Calculated properties

Crystal  System  Functional  Remark  Result
thermal ALD of CuAl2 on Al/Cu-terminated θ-CuAl2(101) from Cu(hfac)2, then AlI3, then H2  doses: 10 Pa for 2 s then 100 Pa for 10 s then 100 Pa for 10 s, with 5 s purges, hfac: hexafluoroacetylacetonate  a mean-field microkinetic model on RPBE//rev-vdW-DF2 (worse than guessing on published processes)  this model missed its lab check; the precursor already loosens a ligand as it lands; the model has no sink for the precursor's carbon, so any that stays limits growth; saturation is unsure, as dense layers rebuild the surface; no growth of CuAl2, with solid C favoured; that may be false, as this functional puts deposition too far uphill; not yet steady  net Al gain per ALD cycle at a substrate temperature of 200 °C -0.010 atoms/nm²; net Cu gain per ALD cycle at a substrate temperature of 200 °C 0.00 atoms/nm²
thermal ALD of Ni2Al3 on Al-terminated Ni2Al3(10-11) from Ni(CH2CHCH2)Cp, then Al(CH3CH(CH2)CH3)3  doses: 10 Pa for 2 s then 100 Pa for 10 s, with 5 s purges  a mean-field microkinetic model on RPBE//rev-vdW-DF2 (worse than guessing on published processes)  this model missed its lab check; growth from the precursor alone may be false; the model has no sink for the precursor's carbon, so any that stays limits growth; no growth of Ni2Al3; that may be false, as this functional puts deposition too far uphill  net Al gain per ALD cycle at a substrate temperature of 100 °C 0.00 atoms/nm²; net Ni gain per ALD cycle at a substrate temperature of 100 °C 0.00 atoms/nm²
thermal ALD of NiAl on Al-terminated NiAl(100) from NiCp(NO), then Al(N(CH3)2)3, then H2  doses: 10 Pa for 2 s then 100 Pa for 10 s then 100 Pa for 10 s, with 5 s purges  a mean-field microkinetic model on optB88-vdW//rev-vdW-DF2 (worse than guessing on published processes)  this model missed its lab check; growth from the precursor alone may be false; the precursor already loosens a ligand as it lands; the model has no sink for the precursor's carbon, so any that stays limits growth; saturation is unsure, as dense layers rebuild the surface; no growth of NiAl, with solid Al2O3 favoured; that may be false, as this functional puts deposition too far uphill  net Al gain per ALD cycle at a substrate temperature of 200 °C 0.00 atoms/nm²; net Ni gain per ALD cycle at a substrate temperature of 200 °C 0.00 atoms/nm²; net Al gain per ALD cycle at a substrate temperature of 400 °C 0.00 atoms/nm²; net Ni gain per ALD cycle at a substrate temperature of 400 °C 0.00 atoms/nm²
thermal ALD of Al3Sc on Al/Sc-terminated Al3Sc(111) from ScCp2Cl, then AlH3(N(CH3)3)  doses: 10 Pa for 2 s then 100 Pa for 10 s, with 5 s purges  a mean-field microkinetic model on rev-vdW-DF2 (worse than guessing on published processes)  this model missed its lab check; the model has no sink for the precursor's carbon, so any that stays limits growth; saturation is unsure, as dense layers rebuild the surface; the cycles deposit an excess of the co-reactant's metal, with solid AlN favoured; not yet steady  net Al gain per ALD cycle at a substrate temperature of 300 °C 6200 atoms/nm²; net Sc gain per ALD cycle at a substrate temperature of 300 °C 0.083 atoms/nm²